With r²SCAN + SOC, we obtain for tetragonal CeAgNSe (P4/nmm) a spin splitting ΔE<sub>VB</sub> of 0.00 meV, a spin-splitting parameter α of the valence band of 0.00 eV Å, a CB spin splitting of 0.00 meV and a spin-splitting strength α in the conduction band of 0.00 eV Å.

Calculations on LaHfSb (I4/mmm) with r²SCAN+rVV10 yield an average Bader volume of La of 26.8 Å3, an average Bader volume of Hf of 20.8 Å3 and an average Bader volume of Sb of 35.0 Å3.

With HSE06, we obtain for monoclinic Rb<sub>2</sub>CoI<sub>4</sub> (P2<sub>1</sub>/m) a calculated minimum direct band gap of 3.44 eV and a calculated band gap with SOC of 3.21 eV.

Calculations on Sc2IrAgGa4 (Amm2) with r2SCAN yield a R at λ = 450 nm of 50 %, a R at λ = 550 nm of 49 %, a R at λ = 633 nm of 53 % and a R at λ = 650 nm of 53 %.

With r²SCAN+rVV10, we obtain for K2InAsCl6 (R3) a V/N of 29.8 A^3/atom.

Calculations on tetragonal La<sub>2</sub>TiRh<sub>4</sub>Ge<sub>3</sub> (P-4m2) with r2SCAN yield a nearest-neighbour bond length d(Rh–Ge) of 2.48 Å, a nearest-neighbour bond length d(Ti–Rh) of 2.55 Å and a nearest-neighbour bond length d(La–Rh) of 3.21 Å.

Calculations on monoclinic Ba<sub>2</sub>GeSbAs (P2<sub>1</sub>/m) with r²SCAN+rVV10 yield an elastic modulus c<sub>44</sub> of 15.5 GPa, an elastic modulus c<sub>55</sub> of 3.6 GPa, an elastic modulus c<sub>66</sub> of 10.5 GPa, an elastic modulus c<sub>15</sub> of -2.5 GPa, an elastic modulus c<sub>25</sub> of 1.4 GPa and an elastic modulus c<sub>35</sub> of 4.4 GPa.

With r2SCAN, we obtain for tetragonal FeNi<sub>2</sub>InN (P4/mmm) a L* (CIELAB colour) of 70, a CIELAB a* of -1, a b* of 0.00 and a chroma (C*<sub>ab</sub>) of 1.